First-principles data

At the rev-vdW-DF2//r2SCAN+rVV10 level, the reaction O-GeH3* + O3 → O-GeH2(OOOH)* (oxidant's insertion; following O-H* + Ge2H6 → O-GeH3* + GeH4; the grafted Ge is bonded to one O of the surface; GeH3 = germyl) on hydroxylated α-cristobalite SiO2(101) with 4.9 single silanols per nm² (periodic surface cell, 1.63 nm²) (remark: not checked against measurements; one determinant describes ozone poorly) shows a ΔE‡ (from the adsorbed state) of 0.11 eV, a transition-state energy relative to the separated reactants of -0.18 eV, a reverse barrier of 2.56 eV and a ΔE‡_overall, largest rise from any state to a subsequent one of 0.11 eV.
According to RPBE on rescaled r2SCAN geometries, O trapped at a vacancy of Si in ZrSi2 [Cmcm] (energetically most favorable Si site) (remark: not checked against measurements) has a base-10 logarithm of the number of vacancies per host atom needed to bind half of the oxygen atoms at 100 °C of -16.1, a base-10 logarithm of the number of vacancies per host atom needed to bind half of the oxygen atoms at 400 °C of -9.1 and a base-10 logarithm of the number of vacancies per host atom needed to bind half of the oxygen atoms at 800 °C of -5.9.
At the DD-r2SCAN level, the Ag_i defect in alpha-Al2O3 [R-3c] (lowest-energy configuration for each charge state) (remark: the same atoms are lower as another defect; the supercell may bias an open shell's anisotropy; not checked against measurements) shows a lowest principal elastic dipole moment at charge +3 and E_F = E_v (positive sign: defect expands the lattice) of 20.5 eV, an intermediate principal value of the elastic dipole tensor (positive = expansive) for charge state +3, Fermi level at the VBM of 20.5 eV and a maximum eigenvalue of the elastic dipole tensor P_ij for q = +3 and E_F = E_VBM (positive = expansive) of 60.4 eV.
According to DFT-HSE06, the (Hf_In–F_i) defect complex in ZnGaInO4 [P2/m] (cation-ordered model, 6-fold O-coordinated In site, mean neighbour distance 2.19 Å, spin moment 1 μB at charge +1 and 0 μB at charge 0, higher-energy local minimum at charge 0) (remark: such energies were too low in their lab check) has an E_abs for hole photoemission to the valence band from q = +1 (vertical) of 3.00 eV.